tetragonal RbKCaH4 in I4mm, #107 / DFT-r2SCAN / conduction-band effective mass parallel to the ab plane 0.60 m_e / electron effective mass along c 9.5 m_e